First-principles data

DFT-r2SCAN predicts that tetragonal ZnGaAlSe4 [I-4, No. 82] (remark: signs depend on the cell's orientation) has a r63^el of -2.26 pm/V, a r41^el of -2.27 pm/V, a r13^el of -0.10 pm/V and a r51^el of -0.10 pm/V. r2SCAN + SOC gives monoclinic YScO2Te [P2_1/m, No. 11] a relaxation-time-normalized electrical conductivity of the undoped crystal at 900 K of 0.00068 ×10¹⁸ per Ω m s. r2SCAN+U gives cubic Bi12VO20 [I23, No. 197] (at a temperature of 300 K) a third-order force as a percentage of the second-order force for classical thermal displacements of 17, a percentage of the inverse lifetime of heat-carrying phonons due to four-phonon collisions of 15 and a coherence contribution to lattice thermal conductivity in percent of 44. DFT-r2SCAN gives trigonal SrRuTeO6 [P312, No. 149] (at a temperature of 600 K) a third-order force as a percentage of the second-order force for classical thermal displacements of 22, a percentage of the inverse lifetime of heat-carrying phonons due to four-phonon collisions of 7 and a coherence contribution to lattice thermal conductivity in percent of 17. DFT-r2SCAN gives antiperovskite Sc3InN [Pm-3m] a phonon contribution to the Helmholtz free energy (T = 50 K) of 46 meV/atom, a phonon contribution to the Helmholtz free energy (T = 100 K) of 44 meV/atom, a phonon contribution to the Helmholtz free energy (T = 200 K) of 32 meV/atom, a phonon contribution to the Helmholtz free energy (T = 298 K) of 10 meV/atom, a phonon contribution to the Helmholtz free energy (T = 600 K) of -97 meV/atom and a phonon contribution to the Helmholtz free energy (T = 1000 K) of -297 meV/atom. r2SCAN + SOC gives electron transport in rhombohedral BiSb3Te6 [R-3m, No. 166] (remark: The undoped crystal's own electrons and holes change the coefficient by 10 μV/K or more up to 10¹⁹ per cm³ at 300 K, up to 10¹⁹ at 600 K and up to 10²⁰ at 900 K, and the second set's often at heavier doping and lower temperature too. Those values, of which some even have their sign reversed, hang on the gap, and on giving electrons and holes the same relaxation time. r2SCAN usually makes a gap too narrow. HSE06 gives these bands a gap of 0.14 eV) a max. power factor/τ (T = 300 K) of 6.9 ×10¹⁰ W/(m K² s), a max. power factor/τ (T = 600 K) of 18 ×10¹⁰ W/(m K² s) and a max. power factor/τ (T = 900 K) of 29 ×10¹⁰ W/(m K² s). r2SCAN+rVV10 gives tetragonal Ba5PtSe4 [I4/mmm, No. 139] (at a temperature of 300 K) a median group velocity of heat-carrying phonons along the direction of highest thermal conductivity of 1.2 km s⁻¹ and a median τ of heat-carrying phonons along the κ_max direction of 14 ps. DFT-r2SCAN predicts that rhombohedral Zr2GaC [R-3m, No. 166] has a temperature coefficient of resistivity at 300 K of 0.38 % per K, a volume resistivity at 77 K of 3.7 uOhm cm, a resistivity of a 8 nm nanowire along the most favorable of the three axes at 300 K of 30 uOhm cm, a current-weighted average electron MFP ⟨ℓ⟩ at 300 K of 7.9 nm, a Drude momentum relaxation time at 300 K of 12 fs and an electronic thermal conductivity κe at 300 K estimated using the Wiedemann-Franz law of 32 W/mK. DFT-r2SCAN predicts that cubic Cu6MgO8 [Fm-3m, No. 225] (remark: may be too low, without LO-TO splitting) has a max. phonon frequency of 620 cm-1. HSE06 + SOC gives mobile holes (h⁺) in cubic GeSi7 [P-43m, No. 215] a 900 K Seebeck coefficient when doped to 1e+18 carriers per cubic centimeter of 610 μV/K, a 900 K Seebeck coefficient when doped to 1e+19 carriers per cubic centimeter of 452 μV/K, a 900 K Seebeck coefficient when doped to 1e+20 carriers per cubic centimeter of 259 μV/K and a 900 K Seebeck coefficient when doped to 1e+21 carriers per cubic centimeter of 97 μV/K. r2SCAN+rVV10 gives monoclinic BaAg2SiTeSe3 [Cm, No. 8] (remark: has imaginary modes) a lowest phonon frequency ω_min (imaginary shown as negative) of -11 cm-1, a max. phonon frequency of 428 cm-1 and a highest zone-center longitudinal optical phonon frequency of 428 cm-1. r2SCAN+rVV10 gives tetragonal Mg4TeSe2S [P-4m2, No. 115] (at a temperature of 300 K) an upper cut-off frequency enclosing 50% of the integrated spectral thermal conductivity κ(ω) of 47 cm-1 and an upper cut-off frequency enclosing 90% of the integrated spectral thermal conductivity κ(ω) of 110 cm-1. DFT-r2SCAN predicts that cubic TiMnRhGe [F-43m, No. 216] (at a temperature of 600 K) has a heat-carrier mean free path (median) of 13 nm, a median group velocity vg of the heat carriers of 3.0 km s⁻¹ and a median lifetime of the phonons responsible for heat conduction of 4.5 ps. DFT-r2SCAN predicts that Sm2SnS5 [Pbam] has an electron Fröhlich parameter αe of 0.568, an e⁻ polaron binding energy of 19 meV, an effective mass of the electron polaron of 0.23 m_e, a Fröhlich polaron coupling constant for holes of 1.16, a polaron binding energy for holes of 39 meV and an effective mass of the hole polaron of 1.1 m_e. DFT-r2SCAN predicts that triclinic K3BiO4 [P-1, No. 2] (at a temperature of 300 K) has a lattice thermal conductivity (κl) along [100] of 1.2 W/mK, a lattice thermal conductivity κl in the b direction of 1.2 W/mK and a lattice thermal conductivity along the c axis of 1.0 W/mK. DFT-r2SCAN gives tetragonal BaHg2O2Cl2 [P4/mbm, No. 127] a frequency of the highest polar LO mode of 560 cm-1.